With AM05, we obtain for RePtSb (space group F-43m) a formation energy per atom of 0.80 eV/atom.
With PET-OMat-S (machine-learned potential), we obtain for NiMo<sub>2</sub> (space group Fm-3m) a formation energy per atom of 0.67 eV/atom.
With DFT-PBE, we obtain for Tl<sub>2</sub>CdGeTe<sub>4</sub> (space group I-42m) a formation energy per atom of -0.27 eV/atom.
With DFT-PBEsol, we obtain for Mg<sub>2</sub>GeSiN<sub>4</sub> (space group Pc) (remark: doubtful: it includes the strain energy of another functional's geometry) a formation energy per atom of -0.95 eV/atom.
With DFT-PBE, we obtain for a two-dimensional (2D) nanosheet of Hf<sub>3</sub>TiSSe<sub>7</sub> (remark: doubtful: it includes the strain energy of another functional's geometry) a formation energy per atom of -1.34 eV/atom.
With optB88-vdW, we obtain for Hf<sub>3</sub>WTi<sub>2</sub>N<sub>6</sub> (space group C2/m) a formation energy per atom of -1.77 eV/atom.
Calculations on CaCdPt<sub>5</sub>Zn<sub>5</sub> (space group P3m1) with DFT-PBE (remark: doubtful: it includes the strain energy of another functional's geometry) yield a formation energy per atom of -0.39 eV/atom.
With rVV10, we obtain for Al<sub>2</sub>B<sub>2</sub>N<sub>3</sub>Sb (space group P-6m2) a formation energy per atom of 1.99 eV/atom.
With DFT (LDA), we obtain for GeCdZn<sub>4</sub>O<sub>6</sub> (space group R3) a formation energy per atom of -1.58 eV/atom.
With DFT-PBEsol, we obtain for KSr<sub>2</sub>AsCl<sub>2</sub> (space group P-6m2) a formation energy per atom of -1.69 eV/atom.
With DFT-PBE, we obtain for PbHgZn<sub>2</sub>Te<sub>4</sub> (space group Cm) a formation energy per atom of -0.30 eV/atom.
Calculations on CaCu5-type ThIr<sub>5</sub> with optB86b-vdW (remark: doubtful: it includes the strain energy of another functional's geometry) yield a formation energy per atom of -0.40 eV/atom.
Calculations on Au<sub>3</sub>Ag (space group Pmmn) with PET-MAD-S 1.6 (machine-learned potential) yield a formation energy per atom of -0.01 eV/atom.
Calculations on CsNaGeAs2 (space group Ima2) with DFT-PBE yield a formation energy per atom of -0.33 eV/atom.
With DFT (LDA), we obtain for MgZnO<sub>2</sub> (space group P3m1) (remark: doubtful: it includes the strain energy of another functional's geometry) a formation energy per atom of -2.17 eV/atom.
With DFT-PBEsol, we obtain for K<sub>2</sub>SnAs<sub>2</sub> (space group Ibam) a formation energy per atom of -0.39 eV/atom.
Calculations on W2TiSi3 (space group Cm) with PET-OMAD-S (machine-learned potential) yield a formation energy per atom of -0.38 eV/atom.
Calculations on RhCo<sub>3</sub> (space group R-3m) with DFT-r2SCAN (remark: doubtful: it includes the strain energy of another functional's geometry) yield a formation energy per atom of 0.03 eV/atom.
With AM05, we obtain for Hf2ZrTiO8 (space group C222) (remark: doubtful: it includes the strain energy of another functional's geometry) a formation energy per atom of -3.31 eV/atom.
Calculations on Al<sub>3</sub>InO<sub>6</sub> (space group R3) with MACE-MPA-0 (machine-learned potential) yield a formation energy per atom of -2.75 eV/atom.
Calculations on W2Ni (space group Fm-3m) with r²SCAN+rVV10 yield a formation energy per atom of 0.87 eV/atom.
Calculations on Li<sub>4</sub>Mn<sub>4</sub>PAs<sub>3</sub> (space group Amm2) with DFT-PBEsol yield a formation energy per atom of -0.52 eV/atom.
Calculations on TaWCN (space group P-6) with DFT-PBEsol yield a formation energy per atom of -0.52 eV/atom.
Calculations on Pb<sub>2</sub>SnGe (space group P-4m2) with LAK yield a formation energy per atom of 0.15 eV/atom.